First-principles data

- TaNb3PN3 (Pm), neutral H interstitial, 32-atom cell: DFT-PBEsol (remark: doubtful: the average over energy may be far from the value at the Fermi level itself, and can even change the other way) density of electronic states g(E) within roughly 0.4 eV on either side of the Fermi level 0.142 states/eV per atom